{"compound": "As1 Nb1 P1 Ta1", "space_group": "Cm", "method": "SevenNet-l3i5 (machine-learned potential)", "mean atomic volume [Å³ per atom]": 17.0}
{"compound": "O1 P2 V4", "space_group": "P6̄m2", "method": "DFT (PBEsol)", "mean atomic volume [Å³ per atom]": 12.8}
{"compound": "Ga2 Ge1 Te4", "space_group": "I4̄m2", "method": "DFT (PBE)", "average DOS within approximately ±0.2 eV of the Fermi level [states/eV per atom]": 0.570}
{"compound": "Ge1 N4 Si1 Sn2", "space_group": "Pmc2₁", "method": "PET-OMAD-S (machine-learned potential)", "arithmetic mean of the Voigt and Reuss shear moduli [GPa]": 79.59, "E_Hill [GPa]": 196.8, "Voigt-Reuss-Hill Poisson ratio ν_VRH": 0.237, "longitudinal wave velocity of the polycrystalline aggregate [km s⁻¹]": 6.102, "polycrystalline transverse sound velocity [km s⁻¹]": 3.584, "Debye temperature Θ_D from the average sound velocity [K]": 500.4}